Relaxed structures from a DFT study of the reaction O-H* + SiH(NMe2)3 → O-SiH(NMe2)2* + HNMe2 (first ligand exchange) on hydroxylated monoclinic HfO2(-111), with 2.3 terminal OH and 2.3 bridging OH per nm²

They can include metastable forms, forms that only their symmetry keeps from distorting, and reference structures, such as a clean host or a free molecule. Many lattices were held, and may come from another functional. Learned potentials proposed many of the starting structures, and made any amorphous part.

A slab (6 C, 31 H, 36 Hf, 3 N, 78 O and 1 Si atoms), relaxed in r2SCAN+rVV10 with the first 45 atoms held:
155
Lattice="11.8704 0 0 -4.9449 11.0328 0 0 0 30" pbc="T T F"
H 5.751 0.775 6.004
H 0.148 4.439 6
H 6.411 8.122 6.001
O 6.536 0.742 6.556
O 0.933 4.409 6.553
O 7.196 8.091 6.554
H 7.313 2.317 6.789
H 1.708 5.995 6.787
H -3.897 9.674 6.787
O 7.827 3.063 7.194
O 2.221 6.74 7.193
O -3.384 10.418 7.194
O 10.59 0.437 7.717
O 4.985 4.115 7.717
O -0.62 7.793 7.717
O 4.18 0.523 7.891
O -1.425 4.201 7.891
O 4.84 7.878 7.891
O 1.743 1.992 8.309
Hf 9.5 2.307 8.263
O 8.008 5.67 8.308
Hf 3.895 5.984 8.263
O 2.403 9.348 8.307
Hf -1.71 9.662 8.263
Hf 6.26 0.164 8.485
O 8.253 0.694 8.528
Hf 3.756 2.563 8.468
Hf 0.655 3.841 8.484
O 2.648 4.372 8.528
Hf -1.849 6.241 8.467
Hf 6.92 7.519 8.484
O -2.957 8.05 8.527
Hf 4.416 9.918 8.467
Hf 0.508 0.409 8.787
Hf 6.774 4.087 8.787
Hf 1.168 7.764 8.787
O 5.817 2.116 9.188
O 0.213 5.793 9.187
O 6.478 9.47 9.187
O -0.556 2.245 9.378
O 5.71 5.923 9.378
O 0.104 9.6 9.378
O 8.502 3.201 9.728
O 2.897 6.879 9.728
O -2.708 10.556 9.728
O 3.693 2.736 10.432
O -1.905 6.45 10.44
O 4.355 10.116 10.429
O 6.596 0.148 10.783
O 1.005 3.815 10.784
O 7.283 7.511 10.793
O 0.208 0.292 10.932
O 6.48 3.981 10.939
O 0.866 7.655 10.944
Hf 5.495 1.972 11.286
Hf -0.119 5.661 11.301
Hf 6.149 9.333 11.292
Hf -0.277 2.269 11.53
Hf 6.006 5.96 11.531
O -1.381 4.09 11.611
O 4.884 7.77 11.602
Hf 0.383 9.629 11.592
O 4.229 0.407 11.664
O 9.613 1.699 11.656
O 4.014 5.358 11.65
Hf 2.908 7.175 11.746
O -1.587 9.026 11.673
Hf 8.508 3.518 11.764
Hf -2.687 10.828 11.751
Hf 8.355 0.133 11.959
Hf 2.758 3.796 11.957
Hf -2.832 7.449 12.016
O 2.417 9.164 12.346
O 1.774 1.757 12.362
O 8.044 5.501 12.379
O 7.227 1.952 12.503
O 1.633 5.625 12.495
O -3.966 9.306 12.513
O 4.563 3.02 12.819
O 5.199 10.409 12.803
O -1.048 6.658 12.868
O 5.961 6.172 13.546
O -0.283 2.524 13.557
O 0.314 9.815 13.646
O 8.795 3.499 13.911
O 3.197 7.198 13.894
O 2.409 3.656 14.027
O -2.398 10.81 14.017
O 3.078 11.014 14.06
O -3.09 7.393 14.152
Hf 1.452 1.682 14.482
O 6.204 8.753 14.532
Hf 2.122 9.019 14.475
Hf 7.665 5.401 14.587
O -0.012 5.04 14.748
Hf 1.996 5.591 14.743
O 5.595 1.406 14.779
Hf 7.595 1.93 14.78
Hf 4.495 3.25 14.768
Hf -3.739 9.289 14.771
Hf 5.107 10.563 14.769
Hf -1.082 6.807 14.884
O 0.196 0.099 14.979
Hf -1.283 3.44 15.02
O 6.511 3.753 15.021
Hf 5.036 7.124 15.036
O 0.922 7.415 14.98
Hf -0.607 10.916 15.163
O 9.656 1.559 15.402
O 4.028 5.235 15.376
O 3.257 1.751 15.504
O -2.352 5.279 15.584
O 3.938 9.017 15.567
O -1.48 8.896 15.764
O 6.639 6.408 16.011
O 0.414 2.686 16.077
O 1.17 10.056 16.056
H 0.942 3.462 16.44
H 1.708 10.787 16.466
H 7.26 7.852 16.612
O 7.373 1.307 16.728
O 1.722 4.89 16.666
O 7.711 8.735 16.689
H -0.691 7.218 17.005
H -3.298 10.629 17.105
H 8.225 1.259 17.173
H 2.544 4.832 17.163
H 1.274 6.966 17.424
Si -0.918 8.734 17.417
H 2.34 1.182 17.454
H -2.834 6.378 17.518
N -1.177 10.656 17.473
C 2.392 0.121 17.698
H 4.579 1.546 17.734
H 2.418 8.246 17.9
H -3.245 8.59 17.882
H 5.678 0.246 18.186
C 4.641 0.557 18.205
C 1.533 7.666 18.212
C -2.627 6.761 18.515
N -2.412 8.23 18.47
N 0.416 8.537 18.531
H 2.087 0.019 18.747
H -1.732 6.276 18.91
H 1.814 7.074 19.096
H 4.318 0.684 19.247
H 8.386 6.552 19.161
H 1.656 9.915 19.582
C 0.755 9.296 19.72
C -2.419 8.732 19.858
H -2.136 9.78 19.901
H -0.049 9.946 20.05
H -3.42 8.615 20.281
H -1.706 8.155 20.449
H 0.973 8.597 20.542

A slab (6 C, 31 H, 36 Hf, 3 N, 78 O and 1 Si atoms), relaxed in r2SCAN+rVV10 with the first 45 atoms held:
155
Lattice="11.8704 0 0 -4.9449 11.0328 0 0 0 30" pbc="T T F"
H 5.751 0.775 6.004
H 0.148 4.439 6
H 6.411 8.122 6.001
O 6.536 0.742 6.556
O 0.933 4.409 6.553
O 7.196 8.091 6.554
H 7.313 2.317 6.789
H 1.708 5.995 6.787
H -3.897 9.674 6.787
O 7.827 3.063 7.194
O 2.221 6.74 7.193
O -3.384 10.418 7.194
O 10.59 0.437 7.717
O 4.985 4.115 7.717
O -0.62 7.793 7.717
O 4.18 0.523 7.891
O -1.425 4.201 7.891
O 4.84 7.878 7.891
O 1.743 1.992 8.309
Hf 9.5 2.307 8.263
O 8.008 5.67 8.308
Hf 3.895 5.984 8.263
O 2.403 9.348 8.307
Hf -1.71 9.662 8.263
Hf 6.26 0.164 8.485
O 8.253 0.694 8.528
Hf 3.756 2.563 8.468
Hf 0.655 3.841 8.484
O 2.648 4.372 8.528
Hf -1.849 6.241 8.467
Hf 6.92 7.519 8.484
O -2.957 8.05 8.527
Hf 4.416 9.918 8.467
Hf 0.508 0.409 8.787
Hf 6.774 4.087 8.787
Hf 1.168 7.764 8.787
O 5.817 2.116 9.188
O 0.213 5.793 9.187
O 6.478 9.47 9.187
O -0.556 2.245 9.378
O 5.71 5.923 9.378
O 0.104 9.6 9.378
O 8.502 3.201 9.728
O 2.897 6.879 9.728
O -2.708 10.556 9.728
O 3.694 2.742 10.433
O -1.908 6.451 10.441
O 4.355 10.113 10.429
O 6.597 0.149 10.783
O 1.005 3.816 10.786
O 7.281 7.503 10.796
O 0.208 0.293 10.934
O 6.48 3.984 10.937
O 0.865 7.657 10.945
Hf 5.492 1.972 11.287
Hf -0.125 5.665 11.308
Hf 6.155 9.331 11.294
Hf -0.271 2.271 11.532
Hf 5.999 5.961 11.535
O -1.381 4.087 11.607
O 4.883 7.77 11.612
Hf 0.382 9.634 11.595
O 4.227 0.409 11.657
O 9.617 1.694 11.656
Hf 8.512 3.503 11.749
O 4.013 5.362 11.653
Hf 2.9 7.177 11.741
O -1.585 9.027 11.671
Hf -2.69 10.828 11.757
Hf 8.355 0.129 11.959
Hf 2.757 3.797 11.96
Hf -2.827 7.459 12.018
O 2.415 9.166 12.345
O 1.777 1.76 12.364
O 8.048 5.487 12.375
O 7.229 1.953 12.498
O 1.631 5.627 12.496
O -3.962 9.304 12.507
O 4.566 3.025 12.821
O 5.199 10.399 12.804
O -1.056 6.656 12.876
O -0.276 2.537 13.558
O 5.978 6.174 13.561
O 0.307 9.827 13.647
O 8.795 3.507 13.905
O 3.199 7.197 13.886
O 2.417 3.664 14.03
O -2.392 10.812 14.021
O 3.08 11.022 14.055
O -3.111 7.372 14.151
Hf 1.458 1.676 14.487
Hf 7.721 5.356 14.511
O 6.209 8.737 14.547
Hf 2.102 9.035 14.471
O 5.593 1.421 14.787
Hf 7.592 1.93 14.786
Hf 4.497 3.257 14.772
O -0.012 5.046 14.766
Hf 1.989 5.589 14.752
Hf -3.722 9.279 14.808
Hf 5.115 10.565 14.767
Hf -1.091 6.821 14.913
O 0.195 0.096 14.958
Hf -1.269 3.438 15.03
O 6.518 3.778 15.012
Hf 4.988 7.154 14.997
O 0.919 7.419 14.954
Hf -0.613 10.919 15.195
O 9.66 1.56 15.388
O 4.046 5.259 15.378
O 3.259 1.759 15.507
O 3.934 9.013 15.543
O -2.361 5.269 15.572
O -1.508 8.889 15.764
O 1.189 10.086 16.037
O 0.417 2.68 16.078
O 6.656 6.408 16.06
H 7.118 7.232 16.434
H 0.95 3.45 16.451
H 1.718 10.806 16.472
O 7.376 1.337 16.732
O 1.735 4.87 16.661
O 7.665 8.703 16.657
H -0.731 7.182 16.989
H -3.285 10.721 17.017
H 8.213 1.3 17.205
H 2.537 4.838 17.191
H 1.32 7.066 17.276
H -3.57 8.659 17.444
H 2.376 1.219 17.526
Si -0.993 8.704 17.475
N -1.181 10.654 17.468
H -2.82 6.397 17.552
C 2.393 0.141 17.685
H 4.641 1.515 17.784
H 2.455 8.318 17.846
C 1.568 7.714 18.109
H 5.673 0.158 18.238
C 4.65 0.515 18.236
C -2.717 6.828 18.546
N -2.401 8.26 18.484
N 0.442 8.546 18.467
H -2.908 10.98 18.701
H 1.847 7.064 18.953
H -1.939 6.263 19.082
H 8.201 6.693 19.073
H 4.307 0.631 19.272
C 0.733 9.203 19.727
H 1.64 9.83 19.667
C -2.459 8.779 19.849
H -2.112 9.809 19.91
H -0.08 9.831 20.075
H -3.493 8.749 20.216
H -1.84 8.18 20.532
H 0.922 8.446 20.503

A slab (6 C, 31 H, 36 Hf, 3 N, 78 O and 1 Si atoms), relaxed in r2SCAN+rVV10 with the first 45 atoms held:
155
Lattice="11.8704 0 0 -4.9449 11.0328 0 0 0 30" pbc="T T F"
H 5.751 0.775 6.004
H 0.148 4.439 6
H 6.411 8.122 6.001
O 6.536 0.742 6.556
O 0.933 4.409 6.553
O 7.196 8.091 6.554
H 7.313 2.317 6.789
H 1.708 5.995 6.787
H -3.897 9.674 6.787
O 7.827 3.063 7.194
O 2.221 6.74 7.193
O -3.384 10.418 7.194
O 10.59 0.437 7.717
O 4.985 4.115 7.717
O -0.62 7.793 7.717
O 4.18 0.523 7.891
O -1.425 4.201 7.891
O 4.84 7.878 7.891
O 1.743 1.992 8.309
Hf 9.5 2.307 8.263
O 8.008 5.67 8.308
Hf 3.895 5.984 8.263
O 2.403 9.348 8.307
Hf -1.71 9.662 8.263
Hf 6.26 0.164 8.485
O 8.253 0.694 8.528
Hf 3.756 2.563 8.468
Hf 0.655 3.841 8.484
O 2.648 4.372 8.528
Hf -1.849 6.241 8.467
Hf 6.92 7.519 8.484
O -2.957 8.05 8.527
Hf 4.416 9.918 8.467
Hf 0.508 0.409 8.787
Hf 6.774 4.087 8.787
Hf 1.168 7.764 8.787
O 5.817 2.116 9.188
O 0.213 5.793 9.187
O 6.478 9.47 9.187
O -0.556 2.245 9.378
O 5.71 5.923 9.378
O 0.104 9.6 9.378
O 8.502 3.201 9.728
O 2.897 6.879 9.728
O -2.708 10.556 9.728
O 3.694 2.742 10.433
O -1.907 6.451 10.441
O 4.355 10.113 10.429
O 6.597 0.149 10.784
O 1.005 3.818 10.786
O 7.281 7.504 10.796
O 0.208 0.293 10.935
O 6.481 3.984 10.938
O 0.865 7.657 10.945
Hf 5.493 1.972 11.287
Hf -0.125 5.665 11.308
Hf 6.155 9.331 11.294
Hf -0.271 2.271 11.532
Hf 6 5.961 11.534
O -1.381 4.088 11.607
O 4.884 7.77 11.614
Hf 0.382 9.634 11.595
O 4.227 0.41 11.658
O 9.618 1.694 11.657
Hf 8.513 3.503 11.749
O 4.013 5.363 11.653
Hf 2.9 7.178 11.74
O -1.584 9.027 11.67
Hf -2.69 10.828 11.757
Hf 8.355 0.13 11.959
Hf 2.757 3.798 11.958
Hf -2.826 7.459 12.017
O 2.415 9.167 12.345
O 1.777 1.762 12.362
O 8.048 5.487 12.374
O 7.229 1.953 12.499
O 1.631 5.628 12.496
O -3.962 9.304 12.506
O 4.566 3.026 12.82
O 5.198 10.399 12.803
O -1.056 6.656 12.876
O -0.276 2.539 13.557
O 5.978 6.173 13.56
O 0.308 9.826 13.646
O 8.795 3.507 13.904
O 3.198 7.198 13.887
O 2.418 3.665 14.028
O -2.393 10.814 14.019
O 3.081 11.023 14.056
O -3.111 7.372 14.151
Hf 1.458 1.677 14.485
Hf 7.721 5.357 14.51
O 6.209 8.738 14.544
Hf 2.101 9.035 14.472
O 5.594 1.424 14.785
Hf 7.593 1.931 14.785
Hf 4.498 3.259 14.77
O -0.011 5.046 14.769
Hf 1.99 5.59 14.751
Hf -3.722 9.28 14.805
Hf 5.115 10.565 14.766
Hf -1.091 6.82 14.914
O 0.194 0.097 14.953
Hf -1.269 3.438 15.03
O 6.519 3.779 15.013
Hf 4.988 7.155 14.996
O 0.919 7.42 14.958
Hf -0.613 10.923 15.191
O 9.66 1.56 15.388
O 4.046 5.261 15.378
O 3.259 1.761 15.503
O 3.934 9.013 15.544
O -2.362 5.268 15.572
O -1.508 8.892 15.759
O 1.19 10.091 16.034
O 0.416 2.679 16.076
O 6.656 6.41 16.059
H 0.953 3.447 16.448
H 7.117 7.234 16.433
H 1.719 10.811 16.469
O 7.378 1.338 16.731
O 1.742 4.856 16.656
O 7.664 8.706 16.654
H -0.752 7.179 16.989
H -3.29 10.731 16.99
H 8.218 1.3 17.201
H 2.548 4.821 17.18
H 1.266 6.999 17.293
H -3.577 8.671 17.445
H 2.361 1.222 17.528
Si -0.999 8.708 17.467
N -1.19 10.663 17.458
H -2.84 6.413 17.559
C 2.381 0.141 17.672
H 4.601 1.538 17.761
H 2.435 8.255 17.779
C 1.545 7.677 18.09
H 5.662 0.203 18.213
C 4.632 0.54 18.217
N 0.443 8.543 18.443
N -2.403 8.274 18.486
C -2.73 6.845 18.552
H -2.93 10.962 18.681
H 1.837 7.06 18.954
H -1.954 6.275 19.086
H 8.19 6.719 19.084
H 4.295 0.656 19.256
H 1.685 9.863 19.562
C 0.78 9.24 19.669
C -2.423 8.791 19.853
H -2.079 9.822 19.904
H -0.021 9.878 20.028
H -3.444 8.754 20.251
H -1.779 8.194 20.516
H 0.993 8.504 20.46

A slab (6 C, 31 H, 36 Hf, 3 N, 78 O and 1 Si atoms), relaxed in r2SCAN+rVV10 with the first 45 atoms held:
155
Lattice="11.8704 0 0 -4.9449 11.0328 0 0 0 30" pbc="T T F"
H 5.751 0.775 6.004
H 0.148 4.439 6
H 6.411 8.122 6.001
O 6.536 0.742 6.556
O 0.933 4.409 6.553
O 7.196 8.091 6.554
H 7.313 2.317 6.789
H 1.708 5.995 6.787
H -3.897 9.674 6.787
O 7.827 3.063 7.194
O 2.221 6.74 7.193
O -3.384 10.418 7.194
O 10.59 0.437 7.717
O 4.985 4.115 7.717
O -0.62 7.793 7.717
O 4.18 0.523 7.891
O -1.425 4.201 7.891
O 4.84 7.878 7.891
O 1.743 1.992 8.309
Hf 9.5 2.307 8.263
O 8.008 5.67 8.308
Hf 3.895 5.984 8.263
O 2.403 9.348 8.307
Hf -1.71 9.662 8.263
Hf 6.26 0.164 8.485
O 8.253 0.694 8.528
Hf 3.756 2.563 8.468
Hf 0.655 3.841 8.484
O 2.648 4.372 8.528
Hf -1.849 6.241 8.467
Hf 6.92 7.519 8.484
O -2.957 8.05 8.527
Hf 4.416 9.918 8.467
Hf 0.508 0.409 8.787
Hf 6.774 4.087 8.787
Hf 1.168 7.764 8.787
O 5.817 2.116 9.188
O 0.213 5.793 9.187
O 6.478 9.47 9.187
O -0.556 2.245 9.378
O 5.71 5.923 9.378
O 0.104 9.6 9.378
O 8.502 3.201 9.728
O 2.897 6.879 9.728
O -2.708 10.556 9.728
O 3.698 2.76 10.435
O -1.907 6.443 10.433
O 4.36 10.118 10.434
O 6.608 0.151 10.789
O 1.005 3.826 10.782
O 7.271 7.507 10.785
O 0.207 0.296 10.936
O 6.47 3.972 10.935
O 0.865 7.658 10.943
Hf 5.492 1.976 11.289
Hf -0.114 5.658 11.291
Hf 6.153 9.334 11.293
Hf -0.271 2.276 11.536
Hf 5.995 5.954 11.538
O 4.224 0.412 11.617
O -1.381 4.09 11.614
O 4.886 7.768 11.619
Hf 0.385 9.641 11.588
O 9.62 1.686 11.669
Hf 8.509 3.496 11.749
O 4.015 5.36 11.667
Hf 2.902 7.175 11.747
O -1.586 9.036 11.688
Hf -2.69 10.848 11.758
Hf 8.359 0.12 11.979
Hf 2.753 3.797 11.977
Hf -2.852 7.467 11.981
O 1.768 1.792 12.348
O 8.03 5.47 12.344
O 2.426 9.158 12.349
O 7.23 1.949 12.512
O 1.629 5.63 12.497
O -3.967 9.309 12.508
O 4.553 3.003 12.838
O -1.062 6.678 12.837
O 5.215 10.376 12.83
O -0.28 2.529 13.567
O 5.973 6.182 13.568
O 0.37 9.905 13.627
O 8.796 3.524 13.915
O 3.192 7.2 13.909
O -2.398 10.897 13.955
O 2.417 3.669 14.062
O -3.195 7.314 14.068
O 3.096 11.016 14.074
Hf 1.462 1.683 14.489
Hf 7.725 5.36 14.505
Hf 2.116 9.043 14.488
O -0.014 5.067 14.735
O 6.244 8.738 14.681
O 5.59 1.399 14.83
Hf 7.588 1.927 14.788
Hf 4.494 3.229 14.794
Hf 1.977 5.609 14.784
Hf -1.123 6.884 14.8
Hf -3.624 9.27 14.777
Hf 5.155 10.556 14.794
O 0.243 0.082 15.018
Hf -1.265 3.466 15.024
O 6.51 3.768 15.009
Hf 5 7.147 15.02
O 0.897 7.447 14.99
Hf -0.631 10.843 15.191
O 9.677 1.57 15.388
O 4.04 5.249 15.409
O -1.574 8.894 15.359
O 3.248 1.724 15.543
O -2.348 5.331 15.571
O 3.931 9.013 15.567
O 0.416 2.717 16.095
O 6.666 6.388 16.081
O 1.189 10.078 16.088
H 7.186 7.177 16.444
H 1.731 10.832 16.448
H 0.931 3.484 16.473
O 7.424 1.322 16.741
O 1.686 5.024 16.727
O 7.915 8.591 16.677
H 8.296 1.267 17.146
H 2.501 4.974 17.236
H -0.019 8.24 17.242
H -3.206 8.491 17.298
H 2.258 1.094 17.422
H -3.211 10.44 17.612
H 4.487 1.751 17.725
N -1.089 10.77 17.669
C 2.454 0.155 17.939
H -1.261 6.496 17.932
H 5.769 0.603 18.122
H 2.141 8.568 18.118
C 4.71 0.812 18.241
Si -0.579 9.12 18.263
H 8.939 6.409 18.513
C -1.937 6.821 18.726
N -2.001 8.283 18.803
H 2.307 0.345 19.009
H 2.607 10.011 19.034
C 2.056 9.057 19.09
H 4.486 0.958 19.305
N 0.661 9.259 19.436
H -1.574 6.382 19.668
H 2.551 8.428 19.842
H 7.995 8.362 19.759
C -2.837 8.675 19.931
H -2.836 9.754 20.076
C 0.482 9.84 20.749
H 1.01 10.802 20.85
H -2.494 8.205 20.864
H -0.576 10.017 20.959
H 0.867 9.17 21.531

A slab (6 C, 31 H, 36 Hf, 3 N, 78 O and 1 Si atoms), relaxed in r2SCAN+rVV10 with the first 45 atoms held:
155
Lattice="11.8704 0 0 -4.9449 11.0328 0 0 0 30" pbc="T T F"
H 5.751 0.775 6.004
H 0.148 4.439 6
H 6.411 8.122 6.001
O 6.536 0.742 6.556
O 0.933 4.409 6.553
O 7.196 8.091 6.554
H 7.313 2.317 6.789
H 1.708 5.995 6.787
H -3.897 9.674 6.787
O 7.827 3.063 7.194
O 2.221 6.74 7.193
O -3.384 10.418 7.194
O 10.59 0.437 7.717
O 4.985 4.115 7.717
O -0.62 7.793 7.717
O 4.18 0.523 7.891
O -1.425 4.201 7.891
O 4.84 7.878 7.891
O 1.743 1.992 8.309
Hf 9.5 2.307 8.263
O 8.008 5.67 8.308
Hf 3.895 5.984 8.263
O 2.403 9.348 8.307
Hf -1.71 9.662 8.263
Hf 6.26 0.164 8.485
O 8.253 0.694 8.528
Hf 3.756 2.563 8.468
Hf 0.655 3.841 8.484
O 2.648 4.372 8.528
Hf -1.849 6.241 8.467
Hf 6.92 7.519 8.484
O -2.957 8.05 8.527
Hf 4.416 9.918 8.467
Hf 0.508 0.409 8.787
Hf 6.774 4.087 8.787
Hf 1.168 7.764 8.787
O 5.817 2.115 9.188
O 0.213 5.793 9.187
O 6.478 9.47 9.187
O -0.555 2.245 9.378
O 5.71 5.923 9.378
O 0.105 9.6 9.378
O 8.502 3.201 9.729
O 2.897 6.879 9.728
O -2.708 10.556 9.728
O 3.699 2.766 10.435
O -1.907 6.444 10.434
O 4.361 10.12 10.436
O 6.611 0.152 10.785
O 1.005 3.829 10.783
O 7.272 7.506 10.785
O 0.207 0.298 10.938
O 6.469 3.973 10.937
O 0.866 7.656 10.94
Hf 5.49 1.978 11.293
Hf -0.115 5.658 11.293
Hf 6.153 9.334 11.293
Hf -0.27 2.279 11.54
Hf 5.996 5.955 11.542
O 4.222 0.414 11.611
O -1.383 4.089 11.615
O 4.887 7.768 11.619
Hf 0.389 9.638 11.562
O 9.621 1.683 11.675
O 4.018 5.361 11.675
Hf 2.905 7.175 11.75
O -1.585 9.039 11.688
Hf 8.509 3.493 11.751
Hf -2.696 10.852 11.754
Hf 8.359 0.117 11.984
Hf 2.753 3.798 11.981
Hf -2.851 7.469 11.986
O 1.766 1.8 12.349
O 8.027 5.469 12.348
O 2.431 9.154 12.349
O 7.231 1.947 12.512
O 1.63 5.632 12.5
O -3.969 9.307 12.505
O 4.549 3.005 12.844
O -1.064 6.675 12.839
O 5.212 10.366 12.84
O -0.283 2.533 13.572
O 5.977 6.198 13.576
O 0.394 9.922 13.59
O 8.793 3.523 13.916
O 3.198 7.207 13.916
O -2.409 10.904 13.933
O 2.42 3.672 14.071
O -3.201 7.314 14.075
O 3.093 11.015 14.082
Hf 1.464 1.693 14.501
Hf 7.728 5.358 14.507
Hf 2.124 9.045 14.498
O -0.013 5.068 14.741
O 6.253 8.748 14.733
O 5.589 1.4 14.786
Hf 7.584 1.926 14.796
Hf 4.488 3.226 14.806
Hf 1.978 5.614 14.79
Hf -1.124 6.884 14.806
Hf -3.613 9.278 14.785
Hf 5.157 10.564 14.805
O 0.244 0.094 15.015
Hf -1.267 3.471 15.03
O 6.506 3.77 15.016
Hf 5.003 7.151 15.032
O 0.9 7.451 14.983
Hf -0.621 10.841 15.087
O -1.542 8.898 15.295
O 9.663 1.572 15.406
O 4.046 5.254 15.413
O 3.248 1.71 15.558
O -2.352 5.326 15.574
O 3.925 9.02 15.573
O 0.411 2.726 16.096
O 6.682 6.401 16.096
O 1.103 10.049 16.099
H 0.929 3.484 16.484
H 7.211 7.156 16.479
H 1.617 10.802 16.501
O 7.35 1.305 16.735
O 1.691 5.04 16.734
O -3.857 8.674 16.707
H -1.353 10.732 17.15
H 8.192 1.247 17.198
H 2.509 4.983 17.237
H 0.092 8.197 17.281
H -3.057 8.646 17.26
H 1.261 0.273 17.482
H -1.135 6.89 17.452
C -0.567 7.683 17.981
C 1.142 0.481 18.545
N -1.488 8.61 18.616
Si -1.294 10.322 18.61
H 0.922 1.551 18.652
H 0.055 7.147 18.713
H 6.131 1.572 18.77
H 2.104 10.212 18.897
H -4.679 10.944 18.891
H 4.434 1.821 19.233
H -2.874 7.133 19.189
N 2.338 0.126 19.285
N 0.135 10.859 19.354
C 5.342 1.256 19.463
C -2.314 7.968 19.631
H 1.041 8.984 19.61
C 1.3 10.043 19.629
H -3.034 8.681 20.037
H 5.647 1.51 20.488
H -1.709 7.568 20.458
H 1.698 10.276 20.626
C 2.263 0.465 20.691
H 2.098 1.544 20.825
H 3.191 0.196 21.199
H -3.513 10.975 21.188

A slab (6 C, 31 H, 36 Hf, 3 N, 78 O and 1 Si atoms), relaxed in r2SCAN+rVV10 with the first 45 atoms held:
155
Lattice="11.8704 0 0 -4.9449 11.0328 0 0 0 30" pbc="T T F"
H 5.751 0.775 6.004
H 0.148 4.439 6
H 6.411 8.122 6.001
O 6.536 0.742 6.556
O 0.933 4.409 6.553
O 7.196 8.091 6.554
H 7.313 2.317 6.789
H 1.708 5.995 6.787
H -3.897 9.674 6.787
O 7.827 3.063 7.194
O 2.221 6.74 7.193
O -3.384 10.418 7.194
O 10.59 0.437 7.717
O 4.985 4.115 7.717
O -0.62 7.793 7.717
O 4.18 0.523 7.891
O -1.425 4.201 7.891
O 4.84 7.878 7.891
O 1.743 1.992 8.309
Hf 9.5 2.307 8.263
O 8.008 5.67 8.308
Hf 3.895 5.984 8.263
O 2.403 9.348 8.307
Hf -1.71 9.662 8.263
Hf 6.26 0.164 8.485
O 8.253 0.694 8.528
Hf 3.756 2.563 8.468
Hf 0.655 3.841 8.484
O 2.648 4.372 8.528
Hf -1.849 6.241 8.467
Hf 6.92 7.519 8.484
O -2.957 8.05 8.527
Hf 4.416 9.918 8.467
Hf 0.508 0.409 8.787
Hf 6.774 4.087 8.787
Hf 1.168 7.764 8.787
O 5.817 2.115 9.188
O 0.213 5.793 9.187
O 6.478 9.47 9.187
O -0.555 2.245 9.378
O 5.71 5.923 9.378
O 0.105 9.6 9.378
O 8.502 3.201 9.729
O 2.897 6.879 9.728
O -2.708 10.556 9.728
O 3.699 2.769 10.436
O -1.905 6.441 10.434
O 4.358 10.118 10.435
O 6.61 0.15 10.784
O 1.007 3.826 10.787
O 7.269 7.508 10.783
O 0.205 0.296 10.937
O 6.471 3.977 10.941
O 0.868 7.654 10.936
Hf 5.488 1.982 11.297
Hf -0.112 5.655 11.294
Hf 6.15 9.333 11.292
Hf -0.269 2.276 11.542
Hf 0.39 9.633 11.54
O 4.223 0.413 11.616
O -1.379 4.09 11.622
Hf 5.995 5.958 11.559
O 4.885 7.768 11.617
O 9.621 1.682 11.669
Hf 8.51 3.495 11.749
O 4.022 5.359 11.683
O -1.59 9.042 11.671
Hf 2.91 7.172 11.754
Hf -2.701 10.85 11.75
Hf 8.358 0.118 11.981
Hf 2.756 3.792 11.99
Hf -2.851 7.475 11.978
O 8.036 5.477 12.345
O 1.767 1.794 12.352
O 2.426 9.151 12.352
O 7.234 1.951 12.503
O 1.64 5.63 12.499
O -3.979 9.304 12.509
O -1.052 6.703 12.828
O 5.208 10.361 12.843
O 4.543 3 12.851
O -0.29 2.501 13.574
O 5.986 6.218 13.591
O 0.38 9.892 13.574
O 8.8 3.525 13.913
O 3.197 7.217 13.937
O -2.417 10.877 13.917
O 2.411 3.643 14.086
O -3.172 7.336 14.075
O 3.078 11.019 14.074
Hf 1.462 1.678 14.508
Hf 7.732 5.364 14.495
Hf 2.125 9.042 14.502
O -0.024 5.061 14.659
O 5.59 1.392 14.756
Hf 7.584 1.932 14.789
Hf 4.479 3.211 14.824
Hf 1.979 5.601 14.791
Hf -1.111 6.882 14.793
O 6.246 8.752 14.779
Hf -3.625 9.28 14.793
Hf 5.147 10.576 14.805
O 0.24 0.089 15.018
Hf -1.261 3.474 15.02
O 6.506 3.772 14.996
O 0.896 7.449 15.004
Hf -0.608 10.823 15.032
Hf 4.995 7.15 15.089
O 9.65 1.571 15.406
O 4.048 5.231 15.363
O -1.549 8.925 15.401
O 3.251 1.646 15.576
O -2.332 5.337 15.571
O 3.907 9.053 15.57
O 0.41 2.726 16.091
O 6.749 6.389 16.07
O 1.071 10.07 16.104
H 0.922 3.487 16.485
H 7.257 7.146 16.476
H 1.589 10.827 16.489
O 7.305 1.358 16.737
O 1.619 5.036 16.693
O -3.864 8.669 16.733
H 8.126 1.298 17.235
H 5.293 3.107 17.244
H 4.55 7.15 17.231
H -3.025 8.607 17.201
H 2.245 5.262 17.413
H 7.267 4.179 17.698
H 3.703 3.761 17.787
H 2.502 7.922 17.87
C 4.739 3.579 18.077
H 5.416 9.038 18.151
N 5.412 4.795 18.483
Si 4.702 6.337 18.495
H 1.14 7.015 18.533
C 6.847 4.594 18.622
C 2.176 7.317 18.722
H 7.349 5.539 18.829
H 4.748 2.822 18.875
N 3.024 6.134 18.875
C 5.781 8.814 19.156
H 6.833 9.121 19.192
H 7.059 3.889 19.439
N 5.645 7.396 19.44
H 2.197 7.953 19.62
H 1.597 4.941 19.855
H 5.214 9.423 19.876
C 2.611 5.326 20.016
H 3.283 4.477 20.148
C 6.124 7.034 20.76
H 2.605 5.909 20.95
H 5.973 5.967 20.945
H 7.198 7.246 20.862
H 5.599 7.595 21.548
